Computed values

Calculations on Zn on Al's site near the interface of amorphous Al2O3 on amorphous InGa3Zn2O8 (4.8 Å into the amorphous Al2O3 from interface 2, at a site bonded to 5 O) with r²SCAN (remark: one site in one model; shallow levels aren't counted; a stable charge may be missing) yield a stable charge state q at E_F = E_V (amorphous InGa3Zn2O8) of 0.00 e and a q at E_F = E_CBM of amorphous InGa3Zn2O8 of -1 e.